Calculated properties

Within r²SCAN, H_i in a-In-Sn-Zn-O (In:Sn:Zn = 4:1:1) (mean over O sites coordinated by 2 In and 2 Sn) (remark: a learned potential made the glass; not checked against measurements) is found to have an energy referenced to the average over O sites, charge +1 of 0.58 eV.

Within r²SCAN, interstitial H in amorphous In-Si oxide (In:Si = 14:1) (mean over O sites bonded to 2 In + 1 Si) (remark: a learned potential made the glass; not checked against measurements) is found to have an energy referenced to the average over O sites, charge +1 of 0.35 eV.

Within r²SCAN, H_int in a-InGaSnZnO, In:Ga:Sn:Zn = 2:1:1:2 (mean over O sites coordinated by 1 In and 2 Sn) (remark: a learned potential made the glass; not checked against measurements) is found to have an energy referenced to the average over O sites, charge +1 of 0.16 eV.